Simulation summary

| formula | space group | method | cell volume per atom [A^3/atom] |
|---|---|---|---|
| AuCN | P6mm | r²SCAN+D3(BJ) | 16 |